Simulation summary

Q: What does PBE+D3(BJ) give for a CdMg2O4Zn(11-20) slab (R-3m, #166) (4.6 Å film) (remark: doubtful: it includes the strain energy of another functional's geometry)?
A: The surface energy is 2.09 J/m2.

Q: What does DFT (PBE) give for an O4RuW(100) slab (Cmmm, #65) (6.8 Å film)?
A: The surface energy is 1.06 J/m2.

Task: estimate the vdW-DF-cx result for a NiSi4Ti(11-20) slab (R-3m, #166) (7.3 Å film) (remark: doubtful: it includes the strain energy of another functional's geometry).
Answer: surface energy 1.80 J/m2

Task: estimate the DFT (PBEsol) result for a Si4VW(010) slab (Cmmm, #65) (3.9 Å film).
Answer: surface energy 2.53 J/m2

Q: What does SevenNet-0 (machine-learned potential) give for the (110) surface of MnRh (Pm-3m) (12.5 Å film)?
A: The surface energy is 1.51 J/m2.

Task: estimate the DFT (PBE) result for a BiCsF6(11-20) slab (R-3, #148) (4.1 Å film).
Answer: surface energy 0.07 J/m2

Q: What does DFT (PBEsol) give for the (11-20) surface of YScO3 (P3m1) (3.5 Å film) (remark: doubtful: it includes the strain energy of another functional's geometry)?
A: The surface energy is 1.23 J/m2.

Q: What does PET-OMat-S (machine-learned potential) give for the (100) surface of Ti3Sn2Sb2 (C2/m) (13.1 Å film)?
A: The surface energy is 1.26 J/m2.

Q: What does RPBE give for a Ga4InSb5(11-20) slab (R3m, #160) (8.8 Å film) (remark: doubtful: it includes the strain energy of another functional's geometry)?
A: The surface energy is 0.30 J/m2.

Task: estimate the DFT-LDA result for a CNZr2(10-10) slab (R-3m, #166) (4.7 Å film) (remark: doubtful: it includes the strain energy of another functional's geometry).
Answer: surface energy 3.64 J/m2

Task: estimate the DFT (PBE) result for a GeSc(001) slab (Cmcm, #63) (9.3 Å film) (remark: doubtful: it includes the strain energy of another functional's geometry).
Answer: surface energy 1.12 J/m2

Q: What does PET-OMAD-S (machine-learned potential) give for the (100) surface of ZrO2 (P42/nmc) (9.0 Å film)?
A: The surface energy is 1.52 J/m2.
Experiment gives ZrO2 (tetragonal, P42/nmc) a mean surface energy of 0.9 J/m² (powder, nanostructure, surface enthalpy, nanocrystalline, area from XRD crystallite size, oxide melt solution calorimetry).

Task: estimate the r2SCAN+rVV10 result for a C2Ru(100) slab (Pmmn, #59) (3.8 Å film) (remark: doubtful: it includes the strain energy of another functional's geometry).
Answer: surface energy 3.55 J/m2

Q: What does SevenNet-l3i5 (machine-learned potential) give for a hcp Sr(10-10) slab (P63/mmc, #194) (7.2 Å film)?
A: The surface energy is 0.10 J/m2.

Q: What does MEAM (force field) give for a MnNi2(110) slab (I4/mmm, #139) (3.7 Å film)?
A: The surface energy is 1.83 J/m2.

Q: What does DFT (PBE) give for an AuLi3(110) slab (Fm-3m, #225) (13.2 Å film) (remark: doubtful: it includes the strain energy of another functional's geometry)?
A: The surface energy is 0.61 J/m2.

Task: estimate the DFT (PBEsol) result for a NiPtSi(100) slab (I-4m2, #119) (9.7 Å film).
Answer: surface energy 1.72 J/m2

Q: What does PET-MAD-S 1.6 (machine-learned potential) give for a rhombohedral AlLaO3(11-20) slab (10.8 Å film)?
A: The surface energy is 1.61 J/m2.

Task: estimate the DFT-LDA result for a Pb2SSe(010) slab (C2/m, #12) (4.2 Å film).
Answer: surface energy 0.35 J/m2

Q: What does DFT-LDA give for the (001) face of galena (PbS) (Fm-3m, #225) (9.0 Å film) (remark: doubtful: it includes the strain energy of another functional's geometry)?
A: The surface energy is 0.38 J/m2.

Q: What does DFT-LDA give for the (110) surface of Pb5S2Se3 (C2/m) (4.1 Å film) (remark: doubtful: it includes the strain energy of another functional's geometry)?
A: The surface energy is 0.61 J/m2.

Task: estimate the DFT (PBEsol) result for an IrPd(11-20) slab (R-3m, #166) (6.8 Å film).
Answer: surface energy 2.59 J/m2

Q: What does DFT-LDA give for a β-Sn(110) slab (I41/amd, #141) (4.1 Å film) (remark: doubtful: it includes the strain energy of another functional's geometry)?
A: The surface energy is 0.63 J/m2.
Measurements on Sn (I41/amd) find a mean surface energy of 0.68 J/m² (solid at melting point).

Task: estimate the DFT (PBE) result for a B2NbSc(100) slab (Pmn21, #31) (6.3 Å film).
Answer: surface energy 2.53 J/m2